Calculated properties

HO–Si–CH2–Si(O)–NH2 dimers at −1% strain
functional: VASP (PBE, half hole)
ΔEB(O 1s): -0.62 eV
ΔEB(N 1s): 0.13 eV
Si 2p binding energy shift of the left atom: 0.97 eV
2p core-level shift (CLS) of the right-hand silicon atom: 1.40 eV

HO-Si(NH)-O-Si-SH dimer structure (ε = +1.5%)
functional: Quantum ESPRESSO (PBE, equivalent core)
ΔEB(O 1s): 0.11 eV
2p core-level shift (CLS) of the right-hand silicon atom: 1.52 eV

HO–Si–CH2–Si(O)–OH dimers at −1% strain
functional: VASP (PBE, half hole)
ΔEB(O 1s): -0.49 eV
Si 2p binding energy shift of the left atom: 1.06 eV
2p core-level shift (CLS) of the right-hand silicon atom: 1.63 eV

H2P–Si–O–Si(O)–OH dimers at −0.5% strain
functional: Quantum ESPRESSO (PBE, equivalent core)
ΔEB(O 1s): 0.09 eV
Si 2p binding energy shift of the left atom: 1.33 eV

HO-Si(O)(O)-Si-OH dimer structure at ε = +1%
functional: r2SCAN ΔSCF with a full core hole
ΔEB(O 1s): 0.57 eV
Si 2p binding energy shift of the left atom: 2.48 eV
2p core-level shift (CLS) of the right-hand silicon atom: 0.98 eV

O-bridged dimer structure HO–Si(CH2)–O–Si–CCH
functional: Quantum ESPRESSO (PBE, equivalent core)
ΔEB(O 1s): 0.35 eV
2p core-level shift (CLS) of the right-hand silicon atom: 1.51 eV

H3C–Si–CH2–Si(O)(O)–NH2 surface dimer under −1% strain
functional: VASP (PBE, half hole)
ΔEB(O 1s): -0.72 eV
Si 2p binding energy shift of the left atom: 0.54 eV

H3CO–Si–O–Si–Br dimers at +1.5% strain
functional: r2SCAN ΔSCF with a full core hole
ΔEB(O 1s): -0.51 eV
2p core-level shift (CLS) of the right-hand silicon atom: 1.62 eV

HO-Si(NH)-O-Si-CN dimer structure (ε = +1.5%)
functional: Quantum ESPRESSO (PBE, equivalent core)
ΔEB(O 1s): -0.32 eV
2p core-level shift (CLS) of the right-hand silicon atom: 1.62 eV

HS–Si–Si(NH)–OCH3 surface dimer under −1% strain
functional: r2SCAN ΔSCF with a full core hole
ΔEB(O 1s): -0.13 eV
Si 2p binding energy shift of the left atom: 0.55 eV